Computed values

1. Ba2GdInTe5 in Cmc21: PBE calculated band gap 0.7 eV
2. OsAl2 in I4/mmm: HSE06 calculated band gap 1.0 eV